DFT results

formula; space group; system; functional; remark; result
Hf₃Nb₂C₃N₂; No. 139; (110) surface plane, 9.0-Å-thick slab; DFT (r2SCAN); -; DOS within ~0.2 eV of EF 0.269 states/eV per atom
HfPtPdCu; No. 119; (100) surface plane, 7.9-Å-thick slab; r2SCAN+SOC; -; DOS within ~0.2 eV of EF 0.760 states/eV per atom
SrAu₂ZnSn; No. 119; (100) surface plane, 8.8-Å-thick slab; r2SCAN+SOC; -; DOS within ~0.2 eV of EF 0.408 states/eV per atom
MnCo₂Al; No. 225; (110) surface plane, 8.0-Å-thick slab; DFT (r2SCAN); -; "DOS within ~0.2 eV of EF 0.501 states/eV per atom; spin polarization near EF -6.13 %; maximum site-projected spin moment 3.507 μ_B"
Ni₃Cu₂Ga; No. 65; (100) surface plane, 3.7-Å-thick slab; DFT (PBEsol); -; DOS within ~0.2 eV of EF 0.890 states/eV per atom
MgPt5Pd2; I4/mmm; -; r2SCAN+SOC; -; DOS within ~0.2 eV of EF 0.965 states/eV per atom
PdCuZnAl; -; (110)-cut slab, thickness ≈ 11 Å, In substituted for the outermost Al; BEEF-vdW; -; DOS within ~0.2 eV of EF 0.321 states/eV per atom
Ti2NiAl3; -; (10-10) film, about 9 Å thick (on the ordered crystal's own axes), with Si for the outermost Al; DFT (PBEsol); -; "DOS within ~0.2 eV of EF 0.996 states/eV per atom; spin polarization near EF -6.32 %; maximum site-projected spin moment 0.588 μ_B"
Sc₆Ag₅Sn; No. 71; (001) surface plane, 21.7-Å-thick slab; DFT (r2SCAN); -; DOS within ~0.2 eV of EF 0.828 states/eV per atom
Mn; No. 63; (001) surface plane, 13.1-Å-thick slab; hybrid DFT (HSE06); doubtful; DOS within ~0.2 eV of EF 0.824 states/eV per atom
Hf₅N₄; No. 87; (100) surface plane, 14.2-Å-thick slab; BEEF-vdW; -; DOS within ~0.2 eV of EF 0.469 states/eV per atom
NiAu₂Zn₃; No. 123; (101) surface plane, 8.6-Å-thick slab; DFT (LDA); -; DOS within ~0.2 eV of EF 0.323 states/eV per atom
Y₄Pd₂Ag; No. 166; -; HISS; -; DOS within ~0.2 eV of EF 0.555 states/eV per atom
BaFeRhAs₂; No. 119; -; mTASK; -; DOS within ~0.2 eV of EF 0.319 states/eV per atom
TiAg2; P6/mmm; (10-11) surface, 4.5 Å film; rev-vdW-DF2; -; DOS within ~0.2 eV of EF 1.125 states/eV per atom
MgRhCuSn; No. 216; (110) surface plane, 4.4-Å-thick slab; DFT (r2SCAN); doubtful; DOS within ~0.2 eV of EF 0.555 states/eV per atom